DFT results

| crystal | system | functional | remark | shortest Ta–Ta bond [angstrom] | d_max(Ta–Ta) [angstrom] | Ta–F bond length to the adsorbate [angstrom] |
|---|---|---|---|---|---|---|
| pristine Ta(110) | surface Ta atom (bonded to 10 Ta, and to F of the adsorbate; level with the adsorbate-free surface's top heavy atom; one of 5 alike) beside reacted SiF4 (split into F3Si (on Ta) and F (on Ta)), adsorbed at an areal density of 0.81/nm² | r2SCAN+rVV10 | other products may be lower | 2.79 | 3.35 | 2.23 |